Ga6N5P in R3, #146 / r2SCAN meta-GGA / median optical transition energy: 6.878 eV
Ba8IrO2 in P-1, #2, point defect V_Ba× (11-fold site), 33-atom cell, from the pure elements / r2SCAN meta-GGA / formation enthalpy: 1.59 eV
YMn2GeSi(100) in I4mm, #107, 3.9 Å film / HSE06 hybrid DFT (remark: doubtful: it includes the strain energy of another functional's geometry) / surface formation energy: 1.48 J m-2
Sc2InAl3N6 in Pmm2, #25, point defect Cd_Al (site 3 of 3), 1 in 12 / HSE06 hybrid DFT / substitution energy: 6.09 eV
LaNiCu2 in R3m, #160, point defect Cu_Ni×, 32-atom cell / GGA-PBEsol / electronic density of states near the Fermi level (within about 0.4 eV): 0.588 states/eV per atom
LaNi6Cu6 in C2/m, #12, point defect Co_Ni (12-fold site), 1 in 12 / TM (remark: doubtful) / total spin magnetic moment of the cell: 2.119 μB
La2Ni2O5 in P4_2/m, #84 / r2SCAN+rVV10 (remark: doubtful) / harmonic average of the effective mass of holes over crystal directions: 7.480 m_0
mullite-type Bi2Fe4O9, point defect Cd_Bi, 1 in 4 / r2SCAN+rVV10 (remark: not the ground state) / total spin magnetic moment of the cell: 39 μB / maximum site-projected spin moment: 4.038 μB
Au2AgAl in P4/mmm, #123, point defect V_Ag×, 32-atom cell, from the pure elements / HSE06 hybrid DFT (remark: doubtful: it includes the strain energy of another functional's geometry) / formation enthalpy: 0.78 eV
CaBiS2Br in C2/m, #12, point defect As_S (4-fold site), 1 in 12 / SevenNet-0 (machine-learned potential) / substitution energy: 1.77 eV
CsThS2F in P21/m, (100) surface, 7.9 Å film / HSEsol / calculated smallest direct gap: 4.057 eV
Si11C3 in Cm, #8, point defect V_Si× (site 6 of 11), 42-atom cell / GGA-PBEsol (remark: doubtful: a label or description may not fit the structure that was computed) / electronic density of states near the Fermi level (within about 0.4 eV): 0.189 states/eV per atom
Au3Cu5Sn8 in P-3m1, #164 / DFT-LDA / electronic density of states near the Fermi level (within about 0.4 eV): 0.349 states/eV per atom
Si7C in Cm, B substituting for C (site 2 of 2), 1 in 4 / r2SCAN meta-GGA / unit-cell edge length a: 13.75 Å / lattice constant b: 3.611 Å / c-axis length: 12.66 Å / doped-site bond distance d_avg, averaged over the 4 nearest neighbours: 2.090 Å / volumetric strain based on volume per atom: 0.687 %
Ag3PtAlGa in Pm, #6 / HISS+SOC / calculated VBM–CBM gap: 0.00 eV
NaLi3B4C4 in P-6m2, #187 / GAM / single-crystal elastic constant C33: 200.7 GPa / single-crystal elastic constant C44: 32.69 GPa / highest phonon frequency at q = 0 for the cell used in the calculation: 1165 cm⁻¹ / ΔE_mix vs. P-6m2 NaBC and P-6m2 LiBC: 30.87 meV/atom / Poisson's ratio (Hill): 0.198
Cu2ZnSnS4 in I-4, Te substituting for Zn, 1 in 4 / HSE06 hybrid DFT (remark: doubtful: it includes the strain energy of another functional's geometry) / substitution energy: 4.11 eV
BaCaAu2As2(11-20) in P-3m1, #164, 8.9 Å film / r2SCAN meta-GGA / ionization potential: 3.35 eV
NaTl2CrCl6 in P-3m1, #164 / r2SCAN+SOC / maximum site-projected spin moment: 2.944 μB / largest single-atom μ_orb (magnitude): 0.017 μB
Ca2VO3 in Immm, #71, neutral vanadium-on-calcium antisite, 36-atom cell / r2SCAN meta-GGA / total spin magnetic moment of the cell: 3 μB / maximum site-projected spin moment: 2.357 μB
Co3Ni(100) in Pmmn, #59, 7.9 Å film / HSE12s (remark: doubtful: it includes the strain energy of another functional's geometry) / surface formation energy: 0.86 J m-2
PtTe in R-3m, Mo substituting for Pt, 1 in 14 / rVV10 / substitution energy: 1.39 eV
Nb4CrN5 in I4/m, #87 / HSE06 hybrid DFT / electronic density of states near the Fermi level (within about 0.2 eV): 0.314 states/eV per atom / electron spin polarization in an energy window around EF: 14.48 % / maximum site-projected spin moment: 2.561 μB
CuInSnTe2Se2 in P1, #1 / GGA-PBEsol / atomic volume: 28.7 Å³ per atom
Cs2SeF2Cl4 in I4/mmm, #139, point defect Br_Cl, 1 in 16 / HSE06 hybrid DFT / unit-cell edge length a: 7.314 Å / c-axis length: 10.36 Å / average distance from the dopant site to its nearest neighbor: 2.583 Å / volumetric strain based on volume per atom: 0.861 %
RbNaCuAs in P21/m, neutral Xe interstitial, 32-atom cell, from the pure elements / r2SCAN+SOC (remark: doubtful: it includes the strain energy of another functional's geometry) / formation enthalpy: 2.09 eV
Zr2Ti2CN3 in R3m, #160 / WC (remark: doubtful: it includes the strain energy of another functional's geometry) / formation energy per atom: -1.84 eV atom⁻¹
V3C2 in Cmcm, #63 / r2SCAN+rVV10 / atomic volume: 9.6 Å³ per atom
Ti4Fe5Ga(101) in P4/mmm, #123, 5.7 Å film / PET-OMat-S (machine-learned potential) / surface formation energy: 2.54 J m-2
Rb3O4F(100) in I4/mmm, #139, 4.0 Å film / DFT-LDA / electronic density of states near the Fermi level (within about 0.2 eV): 1.486 states/eV per atom
AgS2 in Fmmm / r2SCAN+D3(BJ) / unit-cell edge length a: 3.706 Å / lattice constant b: 10.52 Å / c-axis length: 12.70 Å
Ba5AuAg4 in P4/mmm / PET-MAD-S 1.6 (machine-learned potential) / lowest optical phonon frequency at Γ (imaginary shown as negative): 16.13 cm⁻¹